DFT results

formula	space group	functional	energy relative to the composition-weighted average of CsAlBiH and KAlBiH in their P3m1 forms [meV per atom]
rhombohedral Cs<sub>2</sub>KAl<sub>3</sub>Bi<sub>3</sub>H<sub>3</sub>	R3, #146	WC	1.992